Calculated properties

r²SCAN run on MgHfZn4 (P6/mmm) finished: ε_2^inter(3 eV) = 16, ε_2^inter(5 eV) = 9.6
r²SCAN run on LaCuAl (P-62m) finished: ε_2^inter(3 eV) = 11, ε_2^inter(5 eV) = 8.7
r²SCAN run on Zr4AsN2S (P-6m2) finished: ε_2^inter(3 eV) = 13, ε_2^inter(5 eV) = 6.4
r²SCAN run on MnPdPt2 (P4/mmm) finished: ε_2^inter(3 eV) = 16, ε_2^inter(5 eV) = 5.0